Calculated properties

4H-carborundum, silicon-site nickel, 4H polytype, hexagonal (h) Si site, charge -2, 2 unpaired electrons, no free-carrier scattering, averaged over directions; PBEsol (partly with r2SCAN force constants) + T-matrix and Boltzmann transport (remark: the same calculation in r2SCAN missed its lab check on dopants that give free carriers; the defect's scattering is probably a little low; leaves out scattering by the defect's spin or reorientation; from a small supercell, whose images affect the defect strongly; the force constants are rough; sensitive to a small gap between the defect's levels); defect concentration for a 10% reduction in lattice thermal conductivity at 300 K 5.3e+17 cm^-3; defect concentration for a 50% reduction in lattice thermal conductivity at 300 K 1.1e+19 cm^-3